ordered Ga$_{0.25}$Al$_{0.75}$P$_{0.75}$As$_{0.25}$ in Pm, no. 6 by HSE06 => lattice constant a 6.408 Å, lattice constant b 3.901 Å, lattice constant c 6.750 Å, density 3.135 g/cm³, mean distance to the nearest neighbour 2.379 Å, β of the conventional cell 90.01 °